Simulation summary

Sc5GaN6 in Pmmm, neutral Sc vacancy (site 2 of 3), 48-atom cell by hybrid DFT (HSE06) (remark: doubtful: the moment doesn't fit the electron count, so bands are partly filled on this k-mesh) => theoretical width of the largest electronic gap close to E_F 1.511 eV, theoretical electronic gap between occupied and empty levels 0.000 eV, total spin magnetic moment of the cell 0.750 μ_B, maximum site-projected spin moment 0.142 μ_B
HgCd4O5 in C2/m, chlorine dopant on an oxygen site (next to 6 Cd), site fraction 1/15 by DFT (r2SCAN) => a-axis length 11.26 Å, lattice parameter b 3.386 Å, cell parameter along the c axis 8.330 Å, average distance from the dopant site to its 6 nearest neighbors 2.631 Å, volumetric strain based on volume per atom 3.987 %